We ran r2SCAN-D4//ωB97X-D3(BJ) on the gas-phase dissociative electron attachment e⁻ + ZrF(NMe2)2 → ZrF(NMe2) + NMe2⁻ (remark: not checked against measurements; a ground state's spin is unsure) and found that its minimum energy thermochemically required for the reaction at 0 K is 3.45 eV.
We ran r2SCAN+rVV10//rev-vdW-DF2 on Al(CH3CH(CH2)CH3)3Cl* → Al(CH3CH(CH2)CH3)2Cl* + CH3CH(CH2)CH3* on the Al/Ir-terminated IrAl(110) surface (remark: the same calculation in rev-vdW-DF2 missed its lab check; a bond is so stretched that an adsorbate may be little more than its pieces; the path may not begin at the reactant's pose; DFT didn't follow the whole path) and found that its E_TS − E_IS, with the adsorbed reactant as initial state is 0.16 eV.
We ran ωB97M-V without VV10//ωB97X-D3(BJ) on gaseous CoO(OH)2 (name: dihydroxooxocobalt) (remark: not checked against measurements) and found that its mean static electronic polarisability is 6.72 Å3.
When antipolar orthorhombic (Pbca) Hf0.5Zr0.5O2 with Gd on 6.25% of the cation sites and compensating vacancies on 1.56% of the O sites (clamped to the polar phase's (111) plane at +2% biaxial strain, in its own lowest orientation, one quasi-random Hf15Zr15Gd2O63 cell) is calculated with r2SCAN (remark: not checked against measurements), the shortest edge length of the pseudo-cubic unit cell is 5.098 angstrom, the intermediate-length cell edge in the pseudocubic setting is 5.150 angstrom and the longest pseudocubic axis is 5.305 angstrom.
When CHF2CF2CHF2⁺ → F⁺ + CHF2CFCHF2 in the gas phase (parent molecule: 1,1,2,2,3,3-hexafluoropropane) is calculated with ωB97M-V//ωB97X-D3(BJ) (remark: not checked against measurements), the ΔE_diss(0 K) is 11.02 eV.
We ran transition-state theory on HSE06-D3(BJ)//r2SCAN+rVV10 on MoOF4 adsorbed on OH-terminated amorphous Ta2O5 (4.7 OH nm⁻²) (1.27 nm² supercell) (remark: not checked against measurements; includes a surface proton's move; one patch of a glass that a learned potential made; the slab has a lower form) and found that its Arrhenius activation energy of molecular desorption at 250 °C is 1.74 eV, its log10 of the molecular desorption rate constant in s⁻¹ at 150 °C is -2.4, its log10 of the molecular desorption rate constant in s⁻¹ at 250 °C is 1.5, its log10 of the molecular desorption rate constant in s⁻¹ at 350 °C is 4.2 and its log10 of the molecular desorption rate constant in s⁻¹ at 450 °C is 6.1.
We ran transition-state theory on r2SCAN+rVV10 on one HCl molecule in hydrogenated amorphous carbon (a-C:H) with 36% H (modelled as C96H54) (at one cell's bottleneck, in a ring of 25 C atoms, centred 1.47 Å from the nearest atom of the undisturbed glass, closest contact H to H 1.94 Å) (remark: not checked against measurements; the glass is a bond-switching model; for the intact gas, which may also react with the glass; uncertain by an order of magnitude or more; a real film may be far more permeable) and found that its log₁₀[P/(mol m⁻¹ s⁻¹ Pa⁻¹)] (that cell, dilute gas, 200 °C) is -39.3 and its log₁₀[P/(mol m⁻¹ s⁻¹ Pa⁻¹)] (that cell, dilute gas, 400 °C) is -32.1.
We ran DD-RSH-CAM on Mo on Ti's site in cubic SrTiO3 [Pm-3m] (remark: this charge state isn't settled) and found that its nearest-neighbour Mo–O distance, charge state -4 is 2.04 angstrom and its off-center distance of the Mo dopant, charge state -4 is 0.01 angstrom.